- α-cristobalite SiO2(101) slab terminated by 4.9 single Si–OH groups per nm² of surface, etch step (*O)3Zr(OH) + HF(g) → (*O)3ZrF + H2O(g) (HF replacing OH; Zr in place of the reacting Si atom), periodic slab with a lateral area of 1.63 nm²: RPBE//r2SCAN+rVV10 (remark: r2SCAN+rVV10 missed its lab check on barriers; a barrierless path may exist; a higher saddle may lie on the way; the saddle covers only a later part of the step; the saddle covers only part of the step) ΔE‡_rev (adsorbed products → TS) 0.13 eV
- Si(111), with one F on each top Si atom, etch step (*Si)2SiF2 + HF(g) → (*Si)SiF3 + *SiH (HF breaking the Si-Si back bond; once the site has reacted with 1 F2), 1.15 nm² cell: HSE06-D3(BJ)//r2SCAN+rVV10 with a ωB97M-V cluster correction (remark: r2SCAN+rVV10 missed its lab check on barriers; an adsorbed atom starts beneath the surface; other bonds change too) reverse barrier 2.45 eV